DFT results

When KCaBi [Pnma] (temperature: 300) is calculated with Boltzmann equation in PET-MAD (on a structure that the potential relaxed and DFT didn't), the Tr(κ_L)/3 at room temperature (BTE, ML interatomic potential) is 1.20 W/m-K, the MLIP-BTE lattice thermal conductivity κ_L in the best-conducting direction at room temperature is 1.60 W/m-K, the Boltzmann-transport lattice thermal conductivity κ_l along the poorest-conducting direction at room temperature from a machine-learned force field is 0.90 W/m-K, the κ_L,max/κ_L,min at room temperature (MLIP, BTE) is 1.85, the MLIP-BTE average κ_lat at room temperature with no isotope scattering is 1.20 W/m-K and the mode-averaged relative phonon linewidth ⟨Γ/ω⟩ (MLFF + BTE, 300 K) is 2.2 %.
We ran the Bethe-Salpeter equation (on r2SCAN's bands) on Ba2(O2)F2 [C2/m] and found that its lowest singlet exciton binding energy from the Bethe–Salpeter equation is 1.765 eV, its splitting between the lowest singlet and the lowest bright exciton is 1518 meV, its total oscillator strength per unit volume of the lowest-energy bright exciton is 0.12 per nm³ and its exciton singlet–triplet splitting is 1029.5 meV.